Compound & Symmetry & Functional & Remark & B/G & Speed of sound (longitudinal) [km/s] & Transverse sound velocity [km/s] & Mean acoustic wave velocity [km/s] & θ$_{D}$ [K] & Lower limit of lattice thermal conductivity [W/m-K] \\
\hline
Ba$_{3}$In$_{2}$GeSi & Imm2 & r2SCAN & metallic, and in good metals electrons carry most of the heat & 1.62 & 3.53 & 2.05 & 2.28 & 209 & 0.40 \\